DFT results

GGA-PBE run on ordered Hf0.5Ti0.5O2 (P21/m, No. 11), on the lattice of HfZrO4 finished: theoretical E_gap = 2.5 eV [observed: Hf0.5Ti0.5O2 (orthorhombic, Pbcn): optical gap 3.42 eV (film, annealed, indirect allowed transition, XPS Hf:Ti 0.38:0.62, optical absorption)]
r²SCAN+D3(BJ) run on Sn2GeSiO8 (P2/m), +2.25% biaxial strain in the (001) plane finished: theoretical E_gap = 1.6 eV
HSE run on hafnium tin sulfide (HfSnS4) (P-3m1, No. 164) finished: theoretical E_gap = 1.7 eV
GGA-PBE run on intermetallic Cu15Al4 (P4/mmm, No. 123), -2% biaxial strain in the (001) plane finished: theoretical E_gap = 0.0 eV
GGA-PBEsol run on ordered SnZr0.5Ti0.5O3 (Pmm2, No. 25), +3% uniaxial strain along [010], other dimensions held finished: theoretical E_gap = 1.4 eV
GGA-PBEsol run on tantalum oxide (Ta2O5) (Cmmm, No. 65), +2.4% uniaxial strain along [010], other dimensions held finished: theoretical E_gap = 2.1 eV [observed: unstrained Ta2O5 (phase not stated): band gap 4.2 eV (300 K)]
r²SCAN run on InAl2As2Sb (Imm2, No. 44), -1% uniaxial strain along [001] finished: theoretical E_gap = 0.9 eV
HSE run on MgSnSSe (R3m) finished: theoretical E_gap = 0.9 eV
AM05 run on Ga4AlP5 (I-4m2) finished: theoretical E_gap = 1.5 eV
GGA-PBEsol run on zinc scandium aluminum oxide (Zn2Sc3AlO8) (R-3m, No. 166), +2% biaxial strain in the (0001) plane, other dimensions held finished: theoretical E_gap = 2.9 eV
r²SCAN run on ordered Hf0.5Zr0.5SnS4 (C2/m, No. 12), -0.5% uniaxial strain along [010] finished: theoretical E_gap = 0.7 eV
r²SCAN run on ordered Si0.5Sn0.5 (I-4m2, No. 119) (remark: doubtful: so small a gap may close between the k-points) finished: theoretical E_gap = 0.0 eV
HSE run on copper aluminum sulfide (CuAlS2) (P63/mmc, No. 194) finished: theoretical E_gap = 2.4 eV [observed: CuAlS2 (chalcopyrite, I-42d): band gap 3.5 eV (298 K)]
GGA-PBEsol run on tantalum tungsten molybdenum nitride (TaWMo2N4) (P3m1, No. 156) finished: theoretical E_gap = 0.0 eV
r²SCAN run on cubic perovskite SrHfO3 finished: theoretical E_gap = 4.3 eV [observed: band gap 6.1 eV (cubic perovskite)]
AM05 run on AlBNP (P-6m2), -2% biaxial strain in the (0001) plane (remark: doubtful: the gap is so narrow that the bands may be crossed or inverted) finished: theoretical E_gap = 0.1 eV